Calculated properties

compound, symmetry, theory, transverse speed of sound in a polycrystal [km/s], elastic Debye temperature [K]
rhombohedral Rh4Co, "R-3m, #166", DFT (PBEsol), 3.660, 514.9
triclinic Ag4In4Te7Se, "P1, #1", MACE-MPA-0 (machine-learned potential), 1.342, 138.4
monoclinic V4Co5RhPt2, "Cm, #8", MACE-MPA-0 (machine-learned potential), 2.960, 423.0
rhombohedral Hf3TaSb4, "R3, #146", DFT (PBEsol), 2.362, 284.4
monoclinic Nb2Pt2S6TeSe, "Cm, #8", r2SCAN+D3(BJ), 2.150, 260.9
orthorhombic Mg2CdZnO4, "Cmmm, #65", MACE-MPA-0 (machine-learned potential), 3.505, 525.8
monoclinic NbPtAg3Pd, "Pm, #6", r2SCAN meta-GGA, 1.803, 238.2
monoclinic GaAlS2Se, "Cm, #8", DFT (PBEsol), 2.450, 286.4